When the initial uptake of MoO2Cl2 after the inhibitor pyridine (100 Pa; a full layer wherever it stays) on bare TiN(100) versus amorphous HfO2 with 6.7 OH per nm² (precursor at 10 Pa) is calculated with transition-state theory on rev-vdW-DF2//r2SCAN+rVV10 (no better than guessing on published processes) (remark: this method missed its lab check on sticking probabilities; first steps on ideal surfaces, not a film's selectivity; one patch of a glass that a learned potential made; the limits are for a further step that takes 1 s or no time; this approach missed its lab check on selectivity; uptake on TiN(100) is rough), the log₁₀ of uptake rate on TiN(100) over HfO2 (lower limit, 250 °C) is -7.7, the log₁₀ of uptake rate on TiN(100) over HfO2 (lower limit, 400 °C) is -9.9, the upper limit of the common logarithm of the ratio of the uptake rate on the (100) surface of TiN to that on HfO2 at 250 °C is -5.2 and the upper limit of the common logarithm of the ratio of the uptake rate on the (100) surface of TiN to that on HfO2 at 400 °C is -5.0.
When WF6 precursor or reactant on an unpassivated monoclinic ZrO2(-111) surface (0.75 intact molecules per nm²) is calculated with HSE06-D3//r2SCAN+rVV10 (remark: not checked against measurements; at best metastable, as a reacted form is lower in r2SCAN+rVV10), the adsorption energy, negative when adsorption is favourable is -2.67 eV.
When the reaction 1/2 H2(g) → H(surface) on initially bare Pd(111), after adsorbing 7.6 H per nm² (0.79 nm² cell) is calculated with rev-vdW-DF2//r2SCAN+rVV10 (remark: r2SCAN+rVV10 missed its lab check; its electronic state is in doubt; r2SCAN+rVV10's magnetism here may be an artefact), the mean reaction energy between zero coverage and this coverage is -0.52 eV and the mean reaction energy between 5.1 nm⁻² and this coverage is -0.48 eV.
When an O atom (neighbours Ga at 1.87 Å (which has 4 O), In at 2.09 Å (5 O), In at 2.10 Å (4 O); 2.35 Å from the defect) at an O vacancy (charge 0; the missing O was bonded to 3 In; nearest metals In at 1.7 Å, In at 2.1 Å, In at 2.1 Å, In at 3.1 Å and In at 3.6 Å) in a-In–Ga–Zn–O with cation ratio In:Ga:Zn = 10:1:1 (1 eV broadening, energies calibrated against the measured ZnO peak) is calculated with r2SCAN with a full core hole (remark: such values missed their lab check; a learned potential made the glass), the photon energy at which the O K-edge absorption cross section first reaches 0.25 Mb is 531.25 eV, the spectral centroid Ec of the oxygen K-edge absorption in the range 528 to 548 eV is 538.57 eV, the X-ray absorption peak energy Ep (O K edge, 1st of 3 peaks) is 534.2 eV, the photon energy of O K-edge absorption peak 2 of 3 is 535.5 eV and the oxygen K-edge NEXAFS peak position (3rd peak out of 3) is 539.0 eV.